DFT results

We ran DFT-r2SCAN on a vacancy of Mg in MgO [Fm-3m] (net spin 1 μB at charge -1 and 0 μB at charge -2) (remark: less sure for a partly filled level; such energies were too low in their lab check) and found that its vertical emission energy for radiative capture of an electron by the defect in charge state -1 is 4.47 eV and its vertical excitation energy from the VBM to the defect level, initial charge state -1 is 1.23 eV.
We ran PBEsol on r2SCAN geometries on one impact of a neutral 25 eV Ar atom on hydroxylated monoclinic HfO2(001), with 7.6 bridging OH per nm², after adding 7.6 HF per nm² (incident along the normal, aimed at a point 0.1 Å from the highest Hf atom, on a line that passes 0.70 Å from F at the top and 1.99 Å from H at the top, slab at 0 K) (remark: not checked against measurements; a longer run might end differently; one trajectory, not a mean) and found that its net impact-induced energy change after slab relaxation, counting departed species at rest and taking the unimpacted slab plus free projectile as zero is 2.84 eV.
When Te on Si's site next to Te on Si's site in diamond cubic Si [Fd-3m] (charge 0, atom: Si with 3 Si at 2.33 to 2.34 Å and 1 Te at 2.58 Å, 2.6 Å from the defect) is calculated with PBEsol ΔSCF on r2SCAN geometries (remark: such values missed their lab check; one k-point can split like atoms by about 0.3 eV; the frozen core may make Si's shifts 10 to 20% too large; less sure, as charge may have moved towards the hole), the ΔBE(Si 2p) vs. defect-free bulk is 0.45 eV.
We ran ωB97M-V//r2SCAN+rVV10 on the reaction In* + 3 F* + 2 NMe3(g) → In vacancy + InF3(NMe3)2(g) at a top In atom (originally bonded to 6 F) on InF3(01-12) facet (1.17 nm² supercell) (remark: not checked against measurements) and found that its overall reaction energy per removed atom is 1.76 eV.
We ran LAK ΔSCF on r2SCAN geometries on an O atom (neighbours Ga at 1.92 Å (which has 5 O), In at 2.06 Å (5 O), In at 2.12 Å (5 O); 2.67 Å from the defect) at interstitial H (charge -1; as H on metal; nearest metals Zn at 1.7 Å, In at 1.8 Å, In at 2.6 Å, In at 3.3 Å and Ga at 3.7 Å) in amorphous In-Ga-Zn oxide (In:Ga:Zn = 3:2:1) (remark: not checked against measurements; a learned potential made the glass; usually not the lowest form at this charge; without the cell's charged background, about 0.2 eV higher per unit of positive charge) and found that its core-electron binding energy shift ΔCEBE of O 1s from the O mean in the defect-free film is -0.55 eV.
We ran B2GP-PLYP-D3(BJ)//ωB97X-D3(BJ) on the gas-phase dissociative electron attachment e⁻ + GeCl3(hfac) → GeCl2(hfac) + Cl⁻ (hfac: hexafluoroacetylacetonato) (remark: not checked against measurements) and found that its thermodynamic threshold energy at 0 K is -0.55 eV.
When SiH2I2 adsorbed on the Si-terminated NiSi2(111) surface pre-covered by 8.7 Cl nm⁻² (supercell area of 1.15 nm²) is calculated with RPBE//rev-vdW-DF2 (remark: the same calculation in rev-vdW-DF2 missed its lab check on clean surfaces; the surface itself rearranges), the adsorption energy E_ads (negative = bound) is 0.20 eV and the change in adsorbate binding energy from the clean surface (positive = weakened, negative = strengthened) is -0.06 eV.
We ran transition-state theory with Eckart tunneling on ωB97M-V//ωB97X-D3(BJ) on the protonolysis reaction GeH4(g) + HBr(g) → GeH3Br(g) + H2(g) (remark: this method missed its lab check on rates) and found that its log10 of the bimolecular rate constant in cm³/(molecule·s) at 100 °C (high-pressure limit) is -34.7, its log10 of the bimolecular rate constant in cm³/(molecule·s) at 200 °C (high-pressure limit) is -29.8, its log10 of the bimolecular rate constant in cm³/(molecule·s) at 300 °C (high-pressure limit) is -26.6 and its log10 of the bimolecular rate constant in cm³/(molecule·s) at 400 °C (high-pressure limit) is -24.3.